Task: estimate the PBEsol result for a (112̄0)-oriented surface of BaPd₂Ge [#166] (8.7 Å film).
Answer: E_vac − EF 3.4 eV

Q: What does PBEsol give for a (110)-oriented surface of Ba₄CuZn [#123] (11.3 Å film)?
A: The E_vac − EF is 2.4 eV.

Task: estimate the PBEsol result for a (110)-oriented surface of Zr₂NbPd [#123] (9.5 Å film).
Answer: E_vac − EF 4.0 eV

Task: estimate the vdW-DF result for a (101)-oriented surface of Ca₅Zn₄Ga [#123] (10.6 Å film).
Answer: E_vac − EF 2.2 eV

Task: estimate the r²SCAN result for the (110) surface of RhCu5 [P4/mmm] (11.0 Å film).
Answer: E_vac − EF 4.7 eV

Task: estimate the PBEsol result for a (100)-oriented surface of BaZn₃Ga [#107] (9.0 Å film).
Answer: E_vac − EF 3.5 eV

Task: estimate the r²SCAN result for a (110)-oriented surface of MnCo₃Al₄ [#123] (4.0 Å film) (remark: doubtful).
Answer: E_vac − EF 4.6 eV

Q: What does r2SCAN+SOC give for a (100)-oriented surface of Ta₅Pt [#65] (10.0 Å film)?
A: The E_vac − EF is 3.9 eV.

Task: estimate the r²SCAN result for the (110) surface of HfZrAg [P4/mmm] (9.0 Å film).
Answer: E_vac − EF 3.8 eV

Task: estimate the PBEsol result for a (112̄0)-oriented surface of Co₃PdNi₂ [#156] (5.1 Å film).
Answer: E_vac − EF 4.5 eV

Task: estimate the HISS result for a (100) slab of V₃Ga₂ (about 10 Å thick).
Answer: E_vac − EF 4.4 eV

Q: What does r²SCAN give for a (101̄0)-oriented surface of TaAu₅ [#189] (8.5 Å film)?
A: The E_vac − EF is 5.2 eV.

Q: What does PBEsol give for a (112̄0)-oriented surface of TaNb₂VC₂ [#156] (6.1 Å film)?
A: The E_vac − EF is 3.5 eV.

Task: estimate the optB88-vdW result for a (100)-oriented surface of Ni₆SnTe₂ [#107] (3.7 Å film).
Answer: E_vac − EF 4.7 eV

Q: What does r²SCAN give for a (010)-oriented surface of TaNbMoP₃ [#8] (6.5 Å film)?
A: The E_vac − EF is 4.3 eV.

Q: What does MGGAC give for a (112̄0)-oriented surface of MoCo₃Si₅ [#156] (3.8 Å film)?
A: The E_vac − EF is 4.8 eV.